Simulation summary

HSEsol predicts that antiperovskite Co₃MgC (remark: doubtful) has a cell volume per atom of 10.9 Å³/atom.

HSE06 predicts that NiIn₂SnBi [P3m1] has a cell volume per atom of 24.7 Å³/atom.